DFT results

Task: estimate the LAK on r²SCAN geometries result for an O atom (bonded to 1 In, 1 Ga and 1 Zn at 1.82 to 2.12 Å) in low-density a-InGaZnO4 model with ρ = 5.24 g·cm⁻³ (defect-free, quenched sample 1) (remark: such values missed their lab check; a learned potential made the glass).
Answer: NQCC C_Q for ¹⁷O 5.38 MHz